DFT results

r²SCAN+rVV10 run on Au2Sn3S4 [R-3m, no. 166] finished: computed band gap = 0.0 eV
r2SCAN run on Mg2Nb3VN6 [P6_3/mcm, no. 193] finished: computed band gap = 0.0 eV
r2SCAN run on Ba2(AsO4)F [I-42d] finished: computed band gap = 4.8 eV
r2SCAN run on NiCoMnO5(OH) [Pmn2_1, no. 31] finished: computed band gap = 0.4 eV
HSE06 run on Rb4Ti2NH2OF15 [P1, no. 1] finished: computed band gap = 5.5 eV
r²SCAN+U run on VSiO3 [C2/c, no. 15] finished: computed band gap = 2.5 eV
r²SCAN+U run on Al2RuVO6 [R32, no. 155] finished: computed band gap = 0.6 eV
r²SCAN+rVV10 run on TiRu2O7 [C222_1, no. 20] finished: computed band gap = 0.2 eV
r²SCAN+U run on Ti3V10O16 [Pm-3n, no. 223] finished: computed band gap = 0.8 eV
HSE06 run on CrTeAt [I4_1md, no. 109] finished: computed band gap = 0.5 eV
GW (G0W0@HSE06) run on Rb3S2F [R-3c, no. 167] finished: computed band gap = 4.8 eV
r2SCAN run on CrNiSi2 [P2_1, no. 4] finished: computed band gap = 0.0 eV
r²SCAN+rVV10 run on Ir2B [Pmmn], no spin finished: computed band gap = 0.0 eV
r²SCAN+U run on RbFe3V2O10 [R3, no. 146] finished: computed band gap = 2.3 eV
r²SCAN+rVV10 run on SnMoN2 [Aem2] finished: computed band gap = 0.0 eV
HSE06 run on Ag3Cl2F [I4/mmm] finished: computed band gap = 2.1 eV